DFT results

r2SCAN+rVV10 run on CsHgScI₆ (space group C2, no. 5) finished: occupied I 5p band center relative to the valence band maximum = -1.35 eV
r2SCAN+rVV10 run on CsTlTcCl₆ (space group P3̄1c, no. 163) finished: occupied Tc 4d band center relative to the valence band maximum = -2.87 eV, Cl 3p orbital occupancy per atom = 5.4, occupied Cl 3p band center relative to the valence band maximum = -2.11 eV